Calculated properties

- W4MnCr7Ge2Si2 (Fmm2, #42): hybrid DFT (HSE06) DOS within ~0.4 eV of E_F 0.299 states/eV per atom, spin polarization P close to the Fermi level 13.42 %, max. atomic spin moment m_s 3.488 μ_B
- Cd2Zn3S2Te3 (R3m, #160), neutral vacant sulfur site (next to 1 Cd and 3 Zn), 30-atom cell, from the pure elements: PET-OMAD-S (machine-learned potential) ΔE_f 2.50 eV
- TiHfTaSe6 (Cm, #8), nanosheet, 1 layer: r2SCAN+D3(BJ) energy of cleavage 0.41 J m-2
- BaPt2P2 (I4/mmm, #139), neutral vacant barium site, 25-atom cell, from the pure elements: r2SCAN+SOC ΔE_f 4.08 eV